DFT results

monoclinic V2FeRuAs2 (#6) / r2SCAN / 3d orbital population per V atom (occupied states): 3.9 / centroid of the occupied V 3d PDOS (E_VBM = 0): -1.84 eV / 3d orbital population per Fe atom (occupied states): 7.1 / centroid of the occupied Fe 3d PDOS (E_VBM = 0): -1.79 eV / 4d orbital population per Ru atom (occupied states): 7.4 / centroid of the occupied Ru 4d PDOS (E_VBM = 0): -2.82 eV